Calculated properties

compound, system, functional, remark, result
gaseous Si(tBu)F3, name: (tert-butyl)trifluorosilane, PBE0-D3(BJ)//ωB97X-D3(BJ), this method's mean absolute error is over its lab check's limit; the ion is at best metastable; a dipole-bound anion wouldn't show in this basis, adiabatic EA -0.76 eV
gaseous SbH2(tBu), name: (tert-butyl)dihydridoantimony, ωB97M-V//ωB97X-D3(BJ), not checked against measurements; the ion is at best metastable, adiabatic EA -0.57 eV; vertical detachment energy of the anion 0.64 eV